magnesium substituted for indium near the interface of amorphous Al2O3 with the (001) face of bixbyite In2O3 (3.8 Å inside the bixbyite In2O3 layer, measured from interface 1) was studied in TASK (remark: one site in one model; a metastable level in HSE06; involves a charge at which the stack's own anions bond to each other; the same calculation in HSE06 missed its lab check), where its E_V-referenced ε(+1/0) of bixbyite In2O3 equals 0.14 eV.